{"formula": "La4N3F3", "sg": "P2/m", "case": "-1.5% biaxial strain in the (001) plane", "xc": "PBE", "energy difference ΔE with respect to the unstrained lattice [meV per atom]": 2.525, "mean in-plane stress (negative in compression) [GPa]": -1.515}